{"formula": "AcAg2BSeS3", "sg": "No. 1", "xc": "AM05", "remark": "doubtful: it includes the strain energy of another functional's geometry", "mixing enthalpy with respect to I222 AcAg2BS4 and I222 AcAg2BSe4 [meV/atom]": 3.919}